Computed values

We ran r2SCAN on monoclinic ordered MgGeAs1.5P0.5 (space group C2) and found that its formation energy per atom is -0.4 eV atom⁻¹.
When monoclinic Sb4O5Br2 (space group P2_1/c) is calculated with r2SCAN+rVV10 (remark: has imaginary modes), the wavenumber of the most imaginary phonon mode is -17 cm-1, the ω_max is 864 cm-1 and the highest Γ-point LO phonon wavenumber is 864 cm-1.
We ran r2SCAN on CaZrGeO5 (space group P-1) (remark: without LO-TO splitting) and found that its highest phonon wavenumber at q = 0 (without LO–TO splitting) is 858 cm-1.
We ran r2SCAN on tetragonal MgTiNi2Bi2 (space group I-42d) and found that its rms atomic displacement of magnesium per Cartesian direction at 298 K is 0.094 Å, its rms atomic displacement of titanium per Cartesian direction at 298 K is 0.075 Å, its rms atomic displacement of nickel per Cartesian direction at 298 K is 0.079 Å and its rms atomic displacement of bismuth per Cartesian direction at 298 K is 0.073 Å.